Simulation summary

## CHCHCHCHCHCHCC on Cu(111)
rev-vdW-DF2 results
shortest bond from adsorbate C to surface Cu: 1.92 Å
longest C-C bond length within the adsorbate: 1.45 Å